Simulation summary

Compound, Symmetry, Method, Formation energy [eV/atom]
hexagonal Pt13Ag3, P-6m2, DFT (r2SCAN), 0.03
hexagonal NaBC, P63/mmc, hybrid DFT (HSE06), -0.04
rhombohedral Ba3Mo2O9, R-3c, r2SCAN+rVV10, -2.85
orthorhombic La3InTe2, Immm, DFT (r2SCAN), -1.44
trigonal Ba3Ga3TaSi2O14, P321, hybrid DFT (HSE06), -2.78
orthorhombic K2BaCdP2, Pmc21, r2SCAN+rVV10, -0.72
tetragonal Sr2Pt3ZnSi4, P-4m2, r2SCAN+rVV10, -0.84
orthorhombic Hg2CdTe3, Imm2, HSE06+D3, -0.28
monoclinic ordered Ba0.2Sr0.8O, C2/m, r2SCANh, -2.91
rhombohedral In2(CN2)3, R-3c, DFT (r2SCAN), -0.04
rhombohedral Zn2InSbO6, R3, DFT (r2SCAN), -1.68
rhombohedral Ca4ZnO5, R-3m, DFT (r2SCAN), -2.86
tetragonal ordered Hg0.5Zn0.5Te, P-4m2, r2SCAN+rVV10, -0.34
monoclinic Pd16B3, C2/c, DFT (r2SCAN), -0.22
monoclinic SrNb2O6, P21/c, DFT (r2SCAN), -3.13
L12 NiPt3, Pm-3m, DFT (r2SCAN), -0.09
rhombohedral ordered CdSe0.8S0.2, R3m, r2SCAN+rVV10, -0.73
M′-SmTaO4, -, DFT (r2SCAN), -3.54
RbLuZnSe3, Cmcm, r2SCANh, -1.65
cubic K3VO4, P213, DFT (r2SCAN), -2.35
monoclinic GaCrO3, C2/c, r2SCAN+U, -2.27
rhombohedral Bi3AsSe3, R3m, DFT (r2SCAN), -0.29
rhombohedral MgSb2Te4, R-3m, r2SCAN+rVV10, -0.37
hexagonal LaAgF4, P-6, HSEsol, -3.26
Ta2Se9, P-1, r2SCAN+rVV10, -0.52
rhombohedral Mn2FeTaO6, R3, r2SCAN+U, -2.37
hexagonal Ta2SnC, P63/mmc, DFT (r2SCAN), -0.38
Ca2Pt8Si, Amm2, DFT (r2SCAN), -0.78
Sc4TiN5, I4/mmm, DFT (r2SCAN), -2.12
CsBaBi2, P4/mmm, DFT (r2SCAN), -0.79
monoclinic ZrSnO4, P2/c, DFT (PBEsol), -2.58
orthorhombic LaBiF6, Amm2, DFT (r2SCAN), -3.54